Compound & System & Functional & Remark & Result \\
\hline
Cu2O(100) with 5.6 bridging OH per nm² (a model of copper's native oxide) & reaction [C4H9O3P]H* + Ru(EtCp)2 → [C4H9O3P]Ru(EtCp)* + EtCpH (Ru(EtCp)2 = bis(ethylcyclopentadienyl)ruthenium) at a full inhibitor layer of butylphosphonic acid (bound by BuPO3H2 + OH* → PC4H10O3* + H2O; 5.6 per nm²), 1.43 nm² cell & optB88-vdW//r2SCAN+rVV10 & not checked against measurements; a surface atom is drawn up, over an unknown barrier; crowded by its periodic images; from a constrained structure, not a true saddle & activation barrier (from the adsorbed state) 8.45 eV \\
otherwise clean Si0.25Ge0.75(001)-2×1 & reaction Cl* + H* → HCl(g) (recombinative desorption) at the two atoms of one dimer (Si-Cl and Si-H), 2.51 nm² cell & RPBE//r2SCAN+rVV10 & r2SCAN+rVV10 missed its lab check on barriers; a lower path may exist; no saddle was found; one random arrangement of the alloy & activation barrier 2.24 eV \\
silanol-terminated SiO$_2$(101) in the α-cristobalite structure, α$_{OH}$ = 4.9 OH/nm² (single silanols only) & reaction O-Si(OEt)3* + H2O → O-Si(OH)(OEt)2* + EtOH (co-reactant's ligand exchange; following O-H* + Si(OEt)4 → O-Si(OEt)3* + EtOH; the grafted Si is bonded to one O of the surface), 1.63 nm² cell & rev-vdW-DF2//r2SCAN+rVV10 & r2SCAN+rVV10 missed its lab check on barriers; a higher saddle may lie on the way; the saddle covers only part of the step & activation barrier (from the adsorbed state) 1.26 eV; transition-state energy (relative to the separated reactants) 0.56 eV; reverse barrier (from the adsorbed products) 0.55 eV \\
pristine Mo(110) & reaction Hf(OiPr)4 → Hf(OiPr)3* + OiPr* (Hf(OiPr)4 = tetraisopropoxohafnium), 1.54 nm² cell & RPBE//r2SCAN+rVV10 & r2SCAN+rVV10 missed its lab check on barriers & activation barrier (from the adsorbed state) 0.41 eV; transition-state energy (relative to the separated reactants) 0.62 eV \\
hydroxylated α-Al$_2$O$_3$ substrate, (0001) face, bridging OH site density 15.3 nm⁻² & reaction O-H* + SiCl4 → O-SiCl3* + HCl (first ligand exchange), 1.37 nm² cell & RPBE//r2SCAN+rVV10 & r2SCAN+rVV10 missed its lab check on barriers & activation barrier (from the adsorbed state) 1.18 eV; transition-state energy (relative to the separated reactants) 1.40 eV; overall barrier (largest rise from any state to a later one, desorption included) 1.40 eV \\
β-Si3N4(0001) with 6.0 NH2 and 6.0 NH per nm² & reaction N-H* + SiMe3(NHSiMe3) → N-SiMe2(NHSiMe3)* + CH4 (first ligand exchange), 1.50 nm² cell & RPBE//r2SCAN+rVV10 & r2SCAN+rVV10 missed its lab check on barriers & activation barrier (from the adsorbed state) 2.90 eV; transition-state energy (relative to the separated reactants) 3.26 eV; reverse barrier (from the adsorbed products) 3.35 eV; overall barrier (largest rise from any state to a later one, desorption included) 3.26 eV \\
Si$_{0.5}$Ge$_{0.5}$(100)(2×1) with two H per dimer (one on each atom) & etch step (*GeH)(*Si)2SiF + HF(g) → (*Si)2SiF2 + *GeH2 (HF breaking the Si-Ge dimer bond), at the Si that starts bonded to F at 1.62, Si at 2.35, Si at 2.36 and Ge at 2.46 Å, whose 2.46 Å bond breaks, 1.22 nm² cell & rev-vdW-DF2//r2SCAN+rVV10 & r2SCAN+rVV10 missed its lab check on barriers; one random arrangement of the alloy & activation barrier (from the adsorbed state) 1.28 eV; transition-state energy (relative to the separated reactants) 0.93 eV; reverse barrier 2.28 eV \\
otherwise H-covered Si(001)-2×1 with unrebonded SB steps & reaction AsH2C(CH3)3(g) → AsHC(CH3)3* + H* (dissociative adsorption) at two neighbouring atoms of a step's edge (bare Si and bare Si), 4.73 nm² cell & rev-vdW-DF2//r2SCAN+rVV10 & r2SCAN+rVV10 missed its lab check on barriers; a spin crossing wasn't calculated & activation barrier (from the adsorbed state) 0.11 eV; transition-state energy (relative to the separated reactants) -1.03 eV; reverse barrier (from an intermediate) 1.57 eV \\